Calculated properties

We ran r²SCAN on Ta at the Σ7 (321)/[-111] symmetric tilt GB in bcc Mo (segregation site: most open Mo, boundary area per solute atom = 0.93 nm²) (remark: this method missed its lab check) and found that its E_seg relative to a substitutional site in bulk Mo (negative if bound) is -0.16 eV.
When (001)-oriented o-Hf0.5Zr0.5O2 (Pca2_1) between two shorted SrVO3(001) electrodes terminated by VO2 planes (8 cation planes thick, ordered alloy, cubic perovskite SrVO3 strained to fit the film, abrupt single-domain model, polarization counted from cubic fluorite, at the interface that the polarization points away from) is calculated with r2SCAN+rVV10 (remark: not checked against measurements; the electrode is strained by up to 6.8%; an electrode reconstructed), the distance between the film's outermost cation plane and the first electrode plane is 2.62 Å, the first-layer buckling of the electrode is 0.96 Å, the QTAIM charge per unit area on the closer half of the electrode is 0.27 e/nm², the mean O Bader charge (outermost O sites of the film) is -1.14 e and the maximum protrusion of film oxygen beyond the film's outermost cations is 1.03 Å.
We ran HSE on wurtzite GaN with Sc on 16.7% of the cation sites, with the dopants filling adjacent basal planes in turn (stress-free, Ga40Sc8N48 cell) (remark: the same calculation in r2SCAN+rVV10 missed its lab check) and found that its basal-plane high-frequency permittivity ε∞,11, 3 ∥ c is 5.29 and its optical dielectric constant along the c-axis is 5.33.
When the reaction Si* + F* + SiCl4(g) → SiCl* + SiFCl3(g) at a top Si atom (originally bonded to 3 O and 1 F) on amorphous SiO2 with 4.1 F/nm² (simulation cell with a 1.45 nm² cross-section parallel to the surface) is calculated with rev-vdW-DF2//r2SCAN+rVV10 (remark: not checked against measurements; one patch of a glass that a learned potential made), the reaction energy ΔE for taking up the ligand is 0.04 eV.